DFT results

At the r2SCAN+U level, tetragonal strontium lanthanum vanadium oxide Sr3LaV4O12 (I4/m, No. 87) shows a K/G of 1.68, a compressional wave velocity of 7.67 km s⁻¹, a transverse speed of sound of 4.42 km s⁻¹, an average acoustic velocity of 4.91 km s⁻¹, a Debye temperature (ΘD) of 645 K and a minimum phonon thermal conductivity of 1.8 W m-1 K-1.
According to r²SCAN, Ca2NbN3 (C2/c) has a K/G of 1.36, a compressional wave velocity of 7.44 km s⁻¹, a transverse speed of sound of 4.53 km s⁻¹, an average acoustic velocity of 5.01 km s⁻¹, a Debye temperature (ΘD) of 623 K and a minimum phonon thermal conductivity of 1.6 W m-1 K-1.
According to r2SCAN+rVV10, orthorhombic strontium tin selenide SrSnSe3 (Pnma, No. 62) has a K/G of 1.93, a compressional wave velocity of 3.94 km s⁻¹, a transverse speed of sound of 2.18 km s⁻¹, an average acoustic velocity of 2.43 km s⁻¹, a Debye temperature (ΘD) of 245 K and a minimum phonon thermal conductivity of 0.53 W m-1 K-1.
At the r²SCAN level, orthorhombic yttrium rhodium carbide Y3RhC4 (Immm, No. 71) (remark: metallic, and in good metals electrons carry most of the heat) shows a K/G of 1.83, a compressional wave velocity of 6.58 km s⁻¹, a transverse speed of sound of 3.70 km s⁻¹, an average acoustic velocity of 4.12 km s⁻¹, a Debye temperature (ΘD) of 509 K and a minimum phonon thermal conductivity of 1.3 W m-1 K-1.
According to r²SCAN, monoclinic Y2GeS5 (P21/c, No. 14) has a K/G of 2.53, a compressional wave velocity of 5.05 km s⁻¹, a transverse speed of sound of 2.57 km s⁻¹, an average acoustic velocity of 2.88 km s⁻¹, a Debye temperature (ΘD) of 308 K and a minimum phonon thermal conductivity of 0.73 W m-1 K-1.
At the r²SCAN level, ScPd7Te2 (I4/mmm) (remark: metallic, and in good metals electrons carry most of the heat) shows a K/G of 4.28, a compressional wave velocity of 4.22 km s⁻¹, a transverse speed of sound of 1.78 km s⁻¹, an average acoustic velocity of 2.01 km s⁻¹, a Debye temperature (ΘD) of 228 K and a minimum phonon thermal conductivity of 0.63 W m-1 K-1.
At the r2SCAN+rVV10 level, Ca2AsP (P3m1) shows a K/G of 1.52, a compressional wave velocity of 5.66 km s⁻¹, a transverse speed of sound of 3.35 km s⁻¹, an average acoustic velocity of 3.71 km s⁻¹, a Debye temperature (ΘD) of 378 K and a minimum phonon thermal conductivity of 0.81 W m-1 K-1.
According to r²SCAN, tetragonal intermetallic VCr8 (I4/mmm, No. 139) (remark: metallic, and in good metals electrons carry most of the heat) has a K/G of 1.13, a compressional wave velocity of 6.21 km s⁻¹, a transverse speed of sound of 3.96 km s⁻¹, an average acoustic velocity of 4.35 km s⁻¹, a Debye temperature (ΘD) of 552 K and a minimum phonon thermal conductivity of 1.4 W m-1 K-1.
At the r2SCAN+rVV10 level, monoclinic ordered SnTe0.25Se0.25S0.5 (P2/m, No. 10) (remark: metallic, and in good metals electrons carry most of the heat) shows a K/G of 1.77, a compressional wave velocity of 4.07 km s⁻¹, a transverse speed of sound of 2.31 km s⁻¹, an average acoustic velocity of 2.57 km s⁻¹, a Debye temperature (ΘD) of 256 K and a minimum phonon thermal conductivity of 0.54 W m-1 K-1.
At the r²SCAN level, orthorhombic intermetallic Mg2Zn2In3 (Cmmm, No. 65) (remark: metallic, and in good metals electrons carry most of the heat) shows a K/G of 3.77, a compressional wave velocity of 3.32 km s⁻¹, a transverse speed of sound of 1.47 km s⁻¹, an average acoustic velocity of 1.66 km s⁻¹, a Debye temperature (ΘD) of 179 K and a minimum phonon thermal conductivity of 0.45 W m-1 K-1.
According to r²SCAN, B2 ZnNi (remark: metallic, and in good metals electrons carry most of the heat) has a K/G of 3.27, a compressional wave velocity of 5.20 km s⁻¹, a transverse speed of sound of 2.42 km s⁻¹, an average acoustic velocity of 2.73 km s⁻¹, a Debye temperature (ΘD) of 359 K and a minimum phonon thermal conductivity of 1.1 W m-1 K-1.
At the r²SCAN level, tetragonal intermetallic LaPt2In2 (I4/mmm, No. 139) (remark: metallic, and in good metals electrons carry most of the heat) shows a K/G of 6.26, a compressional wave velocity of 3.46 km s⁻¹, a transverse speed of sound of 1.26 km s⁻¹, an average acoustic velocity of 1.43 km s⁻¹, a Debye temperature (ΘD) of 150 K and a minimum phonon thermal conductivity of 0.42 W m-1 K-1.
According to r²SCAN, cubic nickel molybdenum telluride Ni3MoTe4 (P-43m, No. 215) (remark: metallic, and in good metals electrons carry most of the heat) has a K/G of 2.27, a compressional wave velocity of 3.25 km s⁻¹, a transverse speed of sound of 1.71 km s⁻¹, an average acoustic velocity of 1.91 km s⁻¹, a Debye temperature (ΘD) of 198 K and a minimum phonon thermal conductivity of 0.45 W m-1 K-1.
According to r²SCAN, CrAlSi (Fdd2) (remark: metallic, and in good metals electrons carry most of the heat) has a K/G of 1.45, a compressional wave velocity of 8.30 km s⁻¹, a transverse speed of sound of 4.98 km s⁻¹, an average acoustic velocity of 5.50 km s⁻¹, a Debye temperature (ΘD) of 702 K and a minimum phonon thermal conductivity of 1.9 W m-1 K-1.
At the r2SCAN+U level, triclinic sodium iron vanadium oxide NaFe3V3O12 (P1, No. 1) shows a K/G of 2.43, a compressional wave velocity of 6.21 km s⁻¹, a transverse speed of sound of 3.20 km s⁻¹, an average acoustic velocity of 3.58 km s⁻¹, a Debye temperature (ΘD) of 456 K and a minimum phonon thermal conductivity of 1.3 W m-1 K-1.
According to r²SCAN, hexagonal HfSrSi3O9 (P-6c2, No. 188) has a K/G of 2.09, a compressional wave velocity of 6.57 km s⁻¹, a transverse speed of sound of 3.55 km s⁻¹, an average acoustic velocity of 3.97 km s⁻¹, a Debye temperature (ΘD) of 494 K and a minimum phonon thermal conductivity of 1.3 W m-1 K-1.
At the r²SCAN level, cubic dibarium silicide (Fm-3m, No. 225) shows a K/G of 1.85, a compressional wave velocity of 3.14 km s⁻¹, a transverse speed of sound of 1.76 km s⁻¹, an average acoustic velocity of 1.96 km s⁻¹, a Debye temperature (ΘD) of 167 K and a minimum phonon thermal conductivity of 0.30 W m-1 K-1.
At the r²SCAN level, apatite-type V3Pb5O12Cl shows a K/G of 2.08, a compressional wave velocity of 3.43 km s⁻¹, a transverse speed of sound of 1.85 km s⁻¹, an average acoustic velocity of 2.07 km s⁻¹, a Debye temperature (ΘD) of 243 K and a minimum phonon thermal conductivity of 0.62 W m-1 K-1.
At the r²SCAN level, tetragonal intermetallic CaHfPd6 (P4/mmm, No. 123) (remark: metallic, and in good metals electrons carry most of the heat) shows a K/G of 2.42, a compressional wave velocity of 4.45 km s⁻¹, a transverse speed of sound of 2.29 km s⁻¹, an average acoustic velocity of 2.57 km s⁻¹, a Debye temperature (ΘD) of 301 K and a minimum phonon thermal conductivity of 0.78 W m-1 K-1.
According to r²SCAN, Tb3NiSi2 (Pnma) (remark: metallic, and in good metals electrons carry most of the heat) has a K/G of 1.69, a compressional wave velocity of 4.46 km s⁻¹, a transverse speed of sound of 2.57 km s⁻¹, an average acoustic velocity of 2.85 km s⁻¹, a Debye temperature (ΘD) of 303 K and a minimum phonon thermal conductivity of 0.68 W m-1 K-1.
At the r2SCAN+rVV10 level, triclinic AgPSe4 (P-1, No. 2) shows a K/G of 2.03, a compressional wave velocity of 2.34 km s⁻¹, a transverse speed of sound of 1.27 km s⁻¹, an average acoustic velocity of 1.42 km s⁻¹, a Debye temperature (ΘD) of 139 K and a minimum phonon thermal conductivity of 0.29 W m-1 K-1.
According to r²SCAN, La3PdSi3 (Imm2) (remark: metallic, and in good metals electrons carry most of the heat) has a K/G of 2.31, a compressional wave velocity of 4.41 km s⁻¹, a transverse speed of sound of 2.31 km s⁻¹, an average acoustic velocity of 2.58 km s⁻¹, a Debye temperature (ΘD) of 265 K and a minimum phonon thermal conductivity of 0.60 W m-1 K-1.
According to r²SCAN, monoclinic barium strontium palladium oxide BaSrPdO3 (C2/m, No. 12) has a K/G of 1.97, a compressional wave velocity of 5.15 km s⁻¹, a transverse speed of sound of 2.83 km s⁻¹, an average acoustic velocity of 3.16 km s⁻¹, a Debye temperature (ΘD) of 371 K and a minimum phonon thermal conductivity of 0.94 W m-1 K-1.
At the r²SCAN level, tetragonal intermetallic Ba4YZn5 (P4/mmm, No. 123) (remark: metallic, and in good metals electrons carry most of the heat) shows a K/G of 1.56, a compressional wave velocity of 3.18 km s⁻¹, a transverse speed of sound of 1.87 km s⁻¹, an average acoustic velocity of 2.07 km s⁻¹, a Debye temperature (ΘD) of 197 K and a minimum phonon thermal conductivity of 0.39 W m-1 K-1.
According to r²SCAN, tetragonal intermetallic ZrPtZn5 (P4/mmm, No. 123) (remark: metallic, and in good metals electrons carry most of the heat) has a K/G of 2.30, a compressional wave velocity of 4.54 km s⁻¹, a transverse speed of sound of 2.38 km s⁻¹, an average acoustic velocity of 2.66 km s⁻¹, a Debye temperature (ΘD) of 310 K and a minimum phonon thermal conductivity of 0.79 W m-1 K-1.
At the r2SCAN+rVV10 level, orthorhombic lanthanum bismuth arsenide La4BiAs3 (Pmmm, No. 47) (remark: metallic, and in good metals electrons carry most of the heat) shows a K/G of 1.63, a compressional wave velocity of 4.26 km s⁻¹, a transverse speed of sound of 2.47 km s⁻¹, an average acoustic velocity of 2.74 km s⁻¹, a Debye temperature (ΘD) of 260 K and a minimum phonon thermal conductivity of 0.52 W m-1 K-1.
At the r2SCAN+rVV10 level, tetragonal indium aluminum arsenide In2AlAs3 (I-4m2, No. 119) shows a K/G of 1.99, a compressional wave velocity of 4.64 km s⁻¹, a transverse speed of sound of 2.54 km s⁻¹, an average acoustic velocity of 2.83 km s⁻¹, a Debye temperature (ΘD) of 284 K and a minimum phonon thermal conductivity of 0.61 W m-1 K-1.
According to r2SCAN+U+rVV10, triclinic iron tantalum fluoride FeTa2F12 (P-1, No. 2) has a K/G of 1.58, a compressional wave velocity of 2.84 km s⁻¹, a transverse speed of sound of 1.67 km s⁻¹, an average acoustic velocity of 1.85 km s⁻¹, a Debye temperature (ΘD) of 232 K and a minimum phonon thermal conductivity of 0.61 W m-1 K-1.
According to r²SCAN, Sc8P4S3 (C2/m) (remark: metallic, and in good metals electrons carry most of the heat) has a K/G of 1.45, a compressional wave velocity of 7.35 km s⁻¹, a transverse speed of sound of 4.41 km s⁻¹, an average acoustic velocity of 4.88 km s⁻¹, a Debye temperature (ΘD) of 543 K and a minimum phonon thermal conductivity of 1.3 W m-1 K-1.
At the r2SCAN+rVV10 level, tetragonal indium tin selenide In2SnSe (I-42d, No. 122) shows a K/G of 2.53, a compressional wave velocity of 3.46 km s⁻¹, a transverse speed of sound of 1.76 km s⁻¹, an average acoustic velocity of 1.97 km s⁻¹, a Debye temperature (ΘD) of 184 K and a minimum phonon thermal conductivity of 0.38 W m-1 K-1.
At the r2SCAN+rVV10 level, monoclinic scandium titanium telluride Sc2TiTe4 (C2/m, No. 12) shows a K/G of 1.52, a compressional wave velocity of 4.05 km s⁻¹, a transverse speed of sound of 2.40 km s⁻¹, an average acoustic velocity of 2.66 km s⁻¹, a Debye temperature (ΘD) of 262 K and a minimum phonon thermal conductivity of 0.54 W m-1 K-1.
According to r²SCAN, NbVB (I4/mmm) (remark: metallic, and in good metals electrons carry most of the heat) has a K/G of 1.76, a compressional wave velocity of 7.76 km s⁻¹, a transverse speed of sound of 4.41 km s⁻¹, an average acoustic velocity of 4.91 km s⁻¹, a Debye temperature (ΘD) of 637 K and a minimum phonon thermal conductivity of 1.8 W m-1 K-1.